Calculated properties

* gaseous GaCl2(hfac), name: dichloro(hexafluoroacetylacetonato)gallium: G0W0@ωB97X-D3(BJ)//ωB97X-D3(BJ) (remark: not checked against measurements) binding energy of occupied level 20 (counted from the highest, with levels of like energy grouped) 21.2 eV, binding energy of occupied level 21 (counted from the highest, with levels of like energy grouped) 22.0 eV, binding energy of occupied level 22 (counted from the highest, with levels of like energy grouped) 22.9 eV, binding energy of occupied level 23 (counted from the highest, with levels of like energy grouped) 24.6 eV, binding energy of occupied level 24 (counted from the highest, with levels of like energy grouped) 24.7 eV, binding energy of occupied level 25 (counted from the highest, with levels of like energy grouped) 25.1 eV
* gaseous SnMe3(Me-amd), name: (N,N'-dimethylacetamidinato)trimethyltin: G0W0@ωB97X-D3(BJ)//ωB97X-D3(BJ) (remark: not checked against measurements) binding energy of occupied level 20 (counted from the highest, with levels of like energy grouped) 22.7 eV, binding energy of occupied level 21 (counted from the highest, with levels of like energy grouped) 23.5 eV, binding energy of occupied level 22 (counted from the highest, with levels of like energy grouped) 26.4 eV, binding energy of occupied level 23 (counted from the highest, with levels of like energy grouped) 28.7 eV